DFT results

monoclinic BaO₆ in C2/c was studied in r²SCAN, where its largest site-resolved magnetic moment equals 0.47 μ_B, its saturation magnetization equals 0.41 T and its energy of the lowest non-ferromagnetic order relative to the ferromagnetic state equals 2 meV per magnetic atom.

Within HSE, monoclinic AlCuNd₂O₆ in P2₁/c (remark: 4f levels left out) is found to have a calculated band gap Eg of 2.46 eV.

tetragonal BiCsTeTi₂ in I4mm (double counting: fixed, bands: r2scan, kelvin: 600) was studied in r²SCAN+DMFT at 600 K with a fixed double counting, where its proportion of states on the magnetic ions at the poorer edge of the DMFT band gap, defined as 0 if the gap is absent or set by a broad band equals 0.00 %.

tetragonal Fe₂GeSiY in I4mm was studied in r²SCAN, where its B0 equals 120 GPa.

tetragonal Bi₄Cr₂Sn in P4/mbm was studied in r²SCAN+rVV10, where its average volume per atom equals 25.7 Å³ per atom.

Within r²SCAN+U, FeAlO3 in C2/m is found to have an E_form of -2.50 eV atom⁻¹.

Within r²SCAN, rhombohedral Mo₆S₂Se₆Ti in R-3 is found to have an average volume per atom of 19.3 Å³ per atom.

Within r²SCAN, monoclinic AlBGaN₃ in P2₁ is found to have an E_form of -1.04 eV atom⁻¹.